First-principles data

Calculations on the gas-phase reaction Se(NEt2)2 → Se(NHEt)(NEt2) + C2H4 with r²SCAN-D4//PBE0-D3(BJ) (remark: not checked against measurements) yield an activation enthalpy at 298 K (one step) of 240.1 kJ/mol.
Calculations on SiCl4 adsorbed on graphite(0001) (associative (non-dissociative) adsorption at 0.77 nm⁻²) with RPA@PBEsol//r²SCAN+rVV10 (remark: not checked against measurements) yield an adsorption energy (negative if bound) of -0.38 eV.
Calculations on the protolytic elimination of HF from SiF4 + HCl to form SiClF3 in the gas phase with transition-state theory with Eckart tunneling on ωB97M-V//ωB97X-D3(BJ) (remark: this method missed its lab check on rates) yield a log10 of the rate constant in cm³ molecule⁻¹ s⁻¹ (100 °C, high-pressure limit) of -34.3, a log10 of the rate constant in cm³ molecule⁻¹ s⁻¹ (200 °C, high-pressure limit) of -29.7, a log10 of the rate constant in cm³ molecule⁻¹ s⁻¹ (300 °C, high-pressure limit) of -26.7 and a log10 of the rate constant in cm³ molecule⁻¹ s⁻¹ (400 °C, high-pressure limit) of -24.5.
Calculations on an O atom (bonded to 1 In and 3 Zn; 2.83 Å from the defect) at an O vacancy (charge 0; the missing O was bonded to 1 In and 3 Zn; nearest metals Zn at 1.5 Å, Zn at 1.7 Å, In at 1.9 Å, Zn at 2.5 Å and Zn at 3.6 Å) in non-crystalline In–Ga–Zn oxide with [In]:[Ga]:[Zn] = 1:1:4 with r2SCAN (remark: not checked against measurements; a learned potential made the glass; with the core hole its sign may differ) yield an initial-state O 1s binding-energy shift (relative to its element's mean in the defect-free film) of 0.33 eV and an initial-state O 1s binding-energy shift (relative to the same atom without the defect) of 0.28 eV.
With transition-state theory on ωB97M-V//r²SCAN+rVV10, we obtain for the reaction O-H* + Hf(MeCp)2Me2 → O-Hf(MeCp)2Me* + CH4 (Hf(MeCp)2Me2 = dimethylbis(methylcyclopentadienyl)hafnium) on amorphous SiO2 with 4.1 OH per nm² (1.45 nm² cell, gas at 10 Pa) (remark: not checked against measurements; one patch of a glass that a learned potential made; the slab has a lower form) a Arrhenius activation energy of desorption of the gaseous product (250 °C) of 0.08 eV and a log10 of the rate constant of desorption of the gaseous product in s⁻¹ (250 °C) of 12.2.
Calculations on an O atom (bonded to 1 In, 1 Ga and 1 Zn; to 2 In and 1 Ga without the defect; 3.34 Å from the defect) at an O vacancy (charge 0; the missing O was bonded to 3 In and 1 Ga; nearest metals In at 1.6 Å, In at 2.2 Å, In at 2.5 Å, Ga at 2.6 Å and Zn at 3.4 Å) in reduced-density amorphous InGaZnO4 (ρ = 4.75 g cm⁻³) with r2SCAN (remark: not checked against measurements; a learned potential made the glass; with the core hole its sign may differ) yield an initial-state O 1s binding-energy shift (relative to its element's mean in the defect-free film) of -0.16 eV and an initial-state O 1s binding-energy shift (relative to the same atom without the defect) of -0.31 eV.
Calculations on an isolated system of one neutral vanadium atom and one neutral copper atom (pair energy minus the sum of the isolated-atom energies, lowest state found) with scalar-relativistic ωB97M-V (remark: not checked against measurements) yield an interaction energy (0.5 Å apart) of 1131.9 eV, an interaction energy (0.6 Å apart) of 585.2 eV, an interaction energy (0.7 Å apart) of 326.3 eV, an interaction energy (0.8 Å apart) of 193.6 eV, an interaction energy (0.9 Å apart) of 118.5 eV and an interaction energy (1 Å apart) of 72.99 eV.
With rev-vdW-DF2, we obtain for the reaction BCl2* → BCl* + Cl* on Co(0001) (remark: this method missed its lab check; the saddle has no imaginary mode on a rigid slab; the saddle is mainly another motion than the bond's breaking) an activation barrier from the adsorbed reactant of 0.02 eV.